First-principles data

r2SCAN on HSE06 geometries gives the Va_As–Si_As complex in ZB GaAs (charge +1, spin 1/2, about Cs symmetry, nucleus: As with 4 Ga at 2.45 to 2.48 Å, 2.46 Å from the atom with the most spin, mean of 2 alike) (remark: this charge is never the stable one; the isotropic part lacks core polarization; in a test radical the isotropic part was over 25% off the all-electron value) an isotropic ⁷⁵As hyperfine coupling a of 33.7 MHz and an axial ⁷⁵As hyperfine coupling b (A∥ = a + 2b) of 13.6 MHz.